## orthorhombic HfNbNi6(001) slab [Pmm2]
r2SCAN results
remark: on the first side of (001), next to Hf and Ni
activation barrier E_a for H2O(ads) dissociation calculated with the r2SCAN functional: 0.36 eV
r2SCAN saddle-point energy for H2O dissociation: -0.163 eV

## monoclinic Co3Pb5Si(110) slab [C2/m]
r2SCAN results
WF: 3.92 eV

## orthorhombic AgHgPO4 [Fdd2]
r2SCAN results
formation enthalpy: -1.41 eV per atom

## tetragonal NaZn2GaTe4 [I-42m]
HSE06 results
calculated smallest valence-to-conduction band separation at the same k-point: 1.87 eV
calculated band gap with SOC: 1.59 eV
density: 4.83 g/cm^3
ΔE vs. competing phases: 40 meV atom⁻¹

## calcite-type VBO3 [R-3c]
HSE06 results
bulk modulus calculated with the HSE06 hybrid functional: 207 GPa
shear modulus (HSE06): 102 GPa
HSE06 Young's modulus: 262 GPa

## tetragonal zinc platinocyanide [P42/mcm]
r²SCAN+rVV10 results
cell volume per atom: 18.9 A^3/atom

## cubic Ti3Ta3N [Fd-3m]
r2SCAN results
net spin moment: 0.00 μB per atom

## cubic zinc(II) selenide(110) slab
r2SCAN results
surface formation energy: 0.42 J/m^2
observed: surface energy = 0.6 J/m² ((110) face, fracture energy, fracture experiments)

## rhombohedral Mn3WO6 [R3]
r²SCAN+U+rVV10 results
formation enthalpy: -2.14 eV per atom

## Pd6Se [Pnma], (210) surface
r²SCAN+rVV10 results
surface formation energy: 1.23 J/m^2

## monoclinic NiOsSb6 [C2/m]
PBEsol results
calculated band gap: 0.00 eV

## hexagonal BaAgP [P63/mmc]
r²SCAN+rVV10 results
bulk modulus: 59 GPa

## orthorhombic Sr4MnPdO8 [Cmmm]
r2SCAN results
cell volume per atom: 13.3 A^3/atom

## Ac2Au3Zn [Fmmm]
r2SCAN results
cell volume per atom: 25.9 A^3/atom

## orthorhombic Sr2CaWO6 [Pmmn]
HSE06 results
HSE06 Fermi surface complexity factor for electrons: 4.3
smallest principal electron effective mass (HSE06): 1.02 m_e
HSE06 conduction-band effective mass in the heavy-mass direction: 1.39 m_e
smallest HSE06 direct gap between the first and second conduction bands near the band edge: 0.00 eV
assured electron Fermi-surface complexity factor N_v*K* at the HSE06 level: 2.5
assured electron density-of-states effective mass (HSE06): 2.14 m_e

## cubic cesium magnesium ferrocyanide [Fm-3m]
r²SCAN+rVV10 results
density: 3.02 g/cm^3
ΔE vs. competing phases: -10 meV atom⁻¹
cohesive energy (E_coh): 5.64 eV per atom

## monoclinic Pb7Sn8NbTe16(111) slab [Cm]
r²SCAN+rVV10 results
surface formation energy: 0.38 J/m^2

## Mg4Hg3Sn [P4/mmm]
r2SCAN results
modulus of rigidity: 13 GPa
E: 37 GPa

## monoclinic Cs3BS3 [P21/c]
HSE06 results
formation enthalpy: -1.14 eV per atom

## tetragonal CuMgInTe3 [I-42d]
r²SCAN+rVV10 results
formation enthalpy: -0.55 eV per atom

## Sn3GeO5 [P21]
r2SCAN results
self-trapped electron level depth: 1.06 eV
electron self-trapping energy: 0.05 eV

## monoclinic CuMg2V2O8(001) slab [P21/c], on: anion
r²SCAN+U results
ΔE_H* (anion site): -1.74 eV

## monoclinic NbSeCl3 [P2/c]
evGW0 results
calculated band gap: 2.43 eV

## tetragonal YHf2In4 [I4/mmm]
r²SCAN+rVV10 results
bulk modulus: 90 GPa

## orthorhombic Sr5Rh14B10 [Fmmm]
r2SCAN results
net spin moment: 0.00 μB per atom

## orthorhombic BaAg3Te3 [Immm]
HSE06 results
calculated band gap: 0.00 eV

## tetragonal La2HgSb4 [P-4m2]
r²SCAN+rVV10 results
formation enthalpy: -0.89 eV per atom

## triclinic In8Ru(PF6)7F6 [P-1]
r2SCAN results
remark: the magnetic order is undecided
net spin moment: 0.05 μB per atom

## tetragonal Nb4CoSi [P4/mcc], helium interstitial
r2SCAN results
E_bind (single He interstitial): -3.33 eV
change in cell volume induced by one extra helium atom: 5.6 Å³
ΔM_tot of the cell on adding one He atom: 0.00 μ_B

## monoclinic Mg2NbN3 [C2/c]
HSE06 results
calculated band gap: 1.29 eV

## hexagonal Ta2Co3Si(11-21) slab [P63/mmc]
r2SCAN results
surface formation energy: 2.88 J/m^2

## triclinic NiAl31O48 [P1]
r2SCAN results
bulk modulus: 255 GPa